First-principles data

r2SCAN+D3(BJ)-ATM gives D022 vanadium trialuminide (I4/mmm, No. 139) (remark: doubtful) a D(E) averaged from about 0.2 eV below to about 0.2 eV above E_F of 0.155 states/eV per atom.
r2SCAN+SOC gives Zr2TaWN2 (P4mm) a D(E) averaged from about 0.2 eV below to about 0.2 eV above E_F of 0.791 states/eV per atom.
PBE predicts that B2 PdCu (Pm-3m, No. 221) ((001) in-plane biaxial strain of +2.4%) (remark: doubtful) has a D(E) averaged from about 0.2 eV below to about 0.2 eV above E_F of 0.697 states/eV per atom.
r²SCAN gives LuAu2 (I4/mmm) a D(E) averaged from about 0.2 eV below to about 0.2 eV above E_F of 0.304 states/eV per atom and a Fermi velocity averaged over the Fermi surface of 7.376 10⁵ m/s.
r²SCAN gives B2 LuAu a D(E) averaged from about 0.2 eV below to about 0.2 eV above E_F of 0.462 states/eV per atom, a Fermi velocity averaged over the Fermi surface of 7.752 10⁵ m/s, an isotropically averaged Drude plasma energy of 6.217 eV and a directionally averaged resistivity–mean free path product of 11.04 10⁻¹⁶ Ω m².
PBE gives Ta2Si (I4/mcm) a D(E) averaged from about 0.2 eV below to about 0.2 eV above E_F of 0.563 states/eV per atom.
PBEsol predicts that C15 ZrW2 ((110) in-plane biaxial strain of -1%) has a D(E) averaged from about 0.2 eV below to about 0.2 eV above E_F of 0.458 states/eV per atom, an isotropically averaged Drude plasma energy of 4.764 eV, a directionally averaged resistivity–mean free path product of 14.14 10⁻¹⁶ Ω m², an E_strained − E_unstrained of 4.109 meV atom⁻¹ and a half-trace of the in-plane stress tensor (compression negative) of -3.668 GPa.
LDA (VWN) gives HfCu2In (Fm-3m, No. 225) a D(E) averaged from about 0.2 eV below to about 0.2 eV above E_F of 0.321 states/eV per atom and a Fermi velocity averaged over the Fermi surface of 7.355 10⁵ m/s.